First-principles data

- MoNa$_3$O$_3$F$_3$ (space group R3): at 0 K, r²SCAN maximum clamped Pockels coefficient r^S 3.54 pm/V, maximum n³r (clamped) 12.0 pm/V, clamped (n³r/ε)_max with ε along the field 2.01 pm/V
- Cs₂TeSeS (space group Cm, monoclinic): at 0 K, r²SCAN+rVV10 maximum clamped Pockels coefficient r^S 41.59 pm/V, maximum n³r (clamped) 680.8 pm/V, clamped (n³r/ε)_max with ε along the field 48.26 pm/V
- lithium vanadium tungsten oxide LiVWO$_6$ (space group R3): at 0 K, r²SCAN+rVV10 maximum clamped Pockels coefficient r^S 30.74 pm/V, maximum clamped electro-optic figure of merit n³r 392.5 pm/V, maximum ratio of clamped n³r to the dielectric constant in the field direction 18.59 pm/V
- W$_3$O$_{12}$B$_2$ (space group P1): at 0 K, r²SCAN maximum clamped Pockels coefficient r^S 85.61 pm/V, maximum clamped electro-optic figure of merit n³r 852.0 pm/V, maximum ratio of clamped n³r to the dielectric constant in the field direction 21.53 pm/V
- rubidium iridium lead hydride RbIrPbH$_6$ (space group F-43m): at 0 K, PBEsol maximum clamped Pockels coefficient r^S 54.33 pm/V, maximum n³r (clamped) 710.1 pm/V, maximum ratio of clamped n³r to the dielectric constant in the field direction 19.17 pm/V
- lithium aluminum niobium oxide Li$_3$Al$_2$Nb$_3$O$_{12}$ (space group R3): at 0 K, LDA maximum clamped Pockels coefficient r^S 20.05 pm/V, maximum n³r (clamped) 248.2 pm/V, maximum ratio of clamped n³r to the dielectric constant in the field direction 6.43 pm/V
- scandium gallium oxide ScGaO$_3$ (space group R3c): at 0 K, r²SCAN maximum clamped Pockels coefficient r^S 2.40 pm/V, maximum clamped electro-optic figure of merit n³r 20.2 pm/V, maximum ratio of clamped n³r to the dielectric constant in the field direction 1.04 pm/V
- Ta$_3$Sb$_5$O$_{16}$ (space group P1): at 0 K, r²SCAN maximum clamped Pockels coefficient r^S 5.02 pm/V, maximum clamped electro-optic figure of merit n³r 57.5 pm/V, maximum ratio of clamped n³r to the dielectric constant in the field direction 1.34 pm/V
- silver mercury bromide Ag$_2$HgBr$_4$ (space group I-4): at 0 K, r²SCAN maximum clamped Pockels coefficient r^S 16.07 pm/V, maximum clamped electro-optic figure of merit n³r 137.4 pm/V, maximum ratio of clamped n³r to the dielectric constant in the field direction 13.96 pm/V
- CsAuI$_4$O$_{12}$ (space group P1): at 0 K, r²SCAN maximum clamped Pockels coefficient r^S 12.44 pm/V, maximum n³r (clamped) 93.0 pm/V, clamped (n³r/ε)_max with ε along the field 11.93 pm/V
- TaNaO$_2$F$_2$ (space group Pnc2): at 0 K, r²SCAN maximum clamped Pockels coefficient r^S 40.50 pm/V, maximum clamped electro-optic figure of merit n³r 271.0 pm/V, maximum ratio of clamped n³r to the dielectric constant in the field direction 10.93 pm/V
- Rb2MoO3F2 (space group Pm): at 0 K, r²SCAN maximum clamped Pockels coefficient r^S 28.52 pm/V, maximum clamped electro-optic figure of merit n³r 145.9 pm/V, maximum ratio of clamped n³r to the dielectric constant in the field direction 13.80 pm/V
- Ba$_2$SrTaO$_6$H (space group P1): at 0 K, r²SCAN maximum clamped Pockels coefficient r^S 5.78 pm/V, maximum clamped electro-optic figure of merit n³r 41.9 pm/V, maximum ratio of clamped n³r to the dielectric constant in the field direction 1.90 pm/V
- K$_2$TeS$_2$ (space group Imm2): at 0 K, r²SCAN+rVV10 maximum clamped Pockels coefficient r^S 45.35 pm/V, maximum n³r (clamped) 809.7 pm/V, clamped (n³r/ε)_max with ε along the field 43.98 pm/V
- VO$_2$F (space group Cc): at 0 K, r²SCAN maximum clamped Pockels coefficient r^S 107.70 pm/V, maximum clamped electro-optic figure of merit n³r 1622.5 pm/V, maximum ratio of clamped n³r to the dielectric constant in the field direction 44.43 pm/V
- CsBe$_2$BO$_3$F$_2$ (space group R32): at 0 K, r²SCAN maximum clamped Pockels coefficient r^S 0.42 pm/V, maximum ratio of clamped n³r to the dielectric constant in the field direction 0.29 pm/V, maximum clamped electro-optic figure of merit n³r 1.5 pm/V
- TlVO2F2 (space group Pbcm): at 0 K, the Pockels tensor maximum clamped Pockels coefficient r^S 0.00 pm/V, clamped (n³r/ε)_max with ε along the field 0.00 pm/V, maximum n³r (clamped) 0.00 pm/V
- BNH$_2$ (space group R3m): at 0 K, r²SCAN+rVV10 maximum clamped Pockels coefficient r^S 3.84 pm/V, maximum n³r (clamped) 23.5 pm/V, clamped (n³r/ε)_max with ε along the field 6.51 pm/V
- O-form P$_2$O$_5$: at 0 K, r²SCAN maximum clamped Pockels coefficient r^S 1.52 pm/V, maximum ratio of clamped n³r to the dielectric constant in the field direction 1.11 pm/V, maximum clamped electro-optic figure of merit n³r 5.7 pm/V
- LaWN3 (space group Pna21): at 0 K, r²SCAN maximum clamped Pockels coefficient r^S 15.18 pm/V, maximum n³r (clamped) 597.2 pm/V, clamped (n³r/ε)_max with ε along the field 6.80 pm/V
- Zn10As2S13 (space group Cm): at 0 K, r²SCAN+rVV10 maximum clamped Pockels coefficient r^S 13.12 pm/V, maximum clamped electro-optic figure of merit n³r 225.5 pm/V, maximum ratio of clamped n³r to the dielectric constant in the field direction 21.08 pm/V
- lanthanum silver niobium oxide LaAgNb$_4$O$_{12}$ (space group P2/c): at 0 K, the Pockels tensor maximum clamped Pockels coefficient r^S 0.00 pm/V, maximum ratio of clamped n³r to the dielectric constant in the field direction 0.00 pm/V, maximum clamped electro-optic figure of merit n³r 0.0 pm/V
- CaBaPBr (space group R3m): at 0 K, r²SCAN+rVV10 maximum clamped Pockels coefficient r^S 5.46 pm/V, maximum clamped electro-optic figure of merit n³r 67.6 pm/V, maximum ratio of clamped n³r to the dielectric constant in the field direction 5.42 pm/V
- gamma-Be$_2$BO$_3$F: at 0 K, r²SCAN maximum clamped Pockels coefficient r^S 0.70 pm/V, maximum clamped electro-optic figure of merit n³r 2.5 pm/V, maximum ratio of clamped n³r to the dielectric constant in the field direction 0.56 pm/V